Simulation summary

zinc tetrafluoroberyllate (Cmcm) was studied in r²SCAN, with polar phonons by Feynman's polaron, where its electron large-polaron effective mass equals 1.406 m_e.

Within r2SCAN meta-GGA, Sn3Te2I2 (R-3m) is found to have an atomic volume of 36.9 Å³ per atom.

Within r2SCAN meta-GGA, Ba4Bi5Te3 (P4/mmm) is found to have a vF (rms) of 6.04 10⁵ m/s and a middle plasma frequency divided by the lowest of 4.3.

Within rev-vdW-DF2, GaTeI (Pna21) is found to have a calculated minimum direct energy gap of 1.10 eV.

Within r²SCAN+rVV10, from the optical spectrum, Y8B9F8 (Amm2) is found to have a Drude plasma energy ħω_p of 3.76 eV.

Within r²SCAN with independent particles and HSE06's gap, mercury tungstate (C2/c) is found to have a high-frequency dielectric constant ε∞ in the independent-particle approximation of 4.72, a νd of 25.2, a polarization anisotropy of the absorption onset of 0.16 eV and an optical absorption coefficient α at 589 nm of 0.00 per μm.

Within r²SCAN+rVV10, from the optical spectrum, CsPbSn4 (P6/mmm) is found to have a Drude plasma energy ħω_p of 5.70 eV.

Within r²SCAN+rVV10, SiAsBr (P2_1/m) is found to have a static dielectric constant κ of 7.2.

SrGeF (R-3m) was studied in r2SCAN meta-GGA, where its net magnetization equals 0.00 μB/atom.

Within r²SCAN+rVV10, Ca3SbF4 (P4/mmm) is found to have a ρ of 3.87 g/cm3, a decomposition energy (negative if stable) of -1 meV/atom, a cohesive energy of 5.11 eV per atom and a DOS at the Fermi level of 0.08 per eV per atom.

FeIn2GaSe4 (P1) was studied in r²SCAN+rVV10, where its electron density-of-states effective mass equals 6.53 m_e, its minimum directional electron effective mass equals 1.45 m_e, its largest principal value of the conduction-band effective mass tensor equals 7.02 m_e, its vertical energy gap from the conduction band edge to the next band up equals 0.20 eV, its hole DOS mass equals 1.09 m_e and its hole effective mass in the lightest direction equals 0.50 m_e.

RbNaHfO3 (Cmcm) was studied in r²SCAN, of the electrons alone, at long wavelengths, where its optical index n equals 1.712 and its optical birefringence equals 0.130.